DFT results

According to PET-OMat-S (machine-learned potential), an In-for-Ga substitution (site 1 of 6) in Ga₂PAs in P3m1, trigonal (1 in 18) has a substitution energy of 0.47 eV. At the RPBE level, ZnSe in P42/mnm (remark: doubtful: it includes the strain energy of another functional's geometry) shows a formation energy of -0.65 eV/atom. As measured, ZnSe (stilleite, F-43m) has a formation enthalpy of -163 kJ/mol. At the LDA level, a Bi-for-Si substitution in La₃Si₂ in P4/mbm, tetragonal (1 in 12) (remark: doubtful: it includes the strain energy of another functional's geometry) shows a substitution energy of -0.37 eV. According to revPBE, MgSiO₃ (001) in C2/m, monoclinic (5.5 Å film) has an electron affinity of 3.27 eV. At the LDA level, SnPtSSe3 in Pm (remark: doubtful: it includes the strain energy of another functional's geometry) shows a formation energy of -0.41 eV/atom. At the PBEsol level, the (010) surface of AgAl3 in R-3m (8.7 Å film) shows a work function of 4.06 eV. According to LDA, a neutral N vacancy (site 3 of 5) in In₆N₅P in P3m1, trigonal (36-atom cell) has a density of states within about 0.4 eV of the Fermi level of 0.129 states/eV per atom. According to rev-vdW-DF2, WNbS₂Te₂ in P6̄m2, hexagonal has a density of states within about 0.4 eV of the Fermi level of 0.512 states/eV per atom. At the LDA level, a B-for-Si substitution (site 1 of 3) in GeSi₅ in I4̄m2, tetragonal (1 in 25) (remark: doubtful: it includes the strain energy of another functional's geometry) shows a substitution energy of 0.86 eV. At the r2SCAN level, a Sn-for-Ga substitution in GaInAg₂Te₄ in I4̄, tetragonal (1 in 5) shows a substitution energy of 1.13 eV. According to WC, Pd₂LiSb in Fm3̄m, cubic has a volume of 15.8 Å³/atom. According to r2SCAN, AlScN₂ (112̄0) in R3m, rhombohedral (8.2 Å film) has a mean distance to the nearest neighbour of 1.910 Å, a distance between the film's outermost nuclei of 6.790 Å and a shortest distance between two atoms of 1.811 Å. At the PBE level, Si₆C₅Ge in Cm, monoclinic shows a density of states within about 0.4 eV of the Fermi level of 0.102 states/eV per atom. According to PBE, a Lu-for-Zr substitution (site 2 of 2) in Zr₃HfO₈ in Amm2, orthorhombic (1 in 6) has a lattice constant a of 3.657 Å, a lattice constant b of 7.274 Å, a lattice constant c of 10.48 Å, a mean distance from the doped site to its 4 nearest neighbours of 2.255 Å and a change in volume per atom of 1.334 %. At the LDA level, Mg₃Cd₃S₄Se₂ in P3m1, trigonal shows a mean electron effective mass of 0.15 m_e. According to HSE06@PBE, a sheet of WMoSe3Te in P2/m (2 layers) has an electron affinity of 3.72 eV. According to PBE, In2PSb in R3m has a lattice constant a of 4.449 Å, a lattice constant c of 21.91 Å, a density of 5.070 g/cm³, a mean distance to the nearest neighbour of 2.659 Å and a shortest distance between two atoms of 2.581 Å. At the r2SCAN+D3(BJ) level, Ge₅SiAsP₅ in Cm, monoclinic shows a mean electron effective mass of 0.41 m_e. At the HSEsol level, H₄NF-I (101̄0) (3.8 Å film) shows a calculated band gap of 7.30 eV. According to HSE06, a 2D sheet of Sn₂SSe₃ in P3̄m1, trigonal (1 layer) has a calculated band gap of 1.44 eV. At the r2SCAN level, Al₃Hf in C2/m, monoclinic shows a density of states within about 0.4 eV of the Fermi level of 0.252 states/eV per atom. At the PBEsol level, Ca₄Sb₂Se in P6̄m2, hexagonal (remark: doubtful) shows a static dielectric constant of 15.6. According to PBE, a neutral Ge vacancy (next to 4 Ge) in SiGe in P3m1, trigonal (24-atom cell) has a mean outward shift of the defect site's first shell of neighbours of -0.239 Å and a largest shift of a host atom of 0.328 Å. At the PBE level, a neutral Li vacancy in LiC6 in P6/mmm (42-atom cell, Li-rich) (remark: doubtful: it includes the strain energy of another functional's geometry) shows a formation energy of 0.03 eV.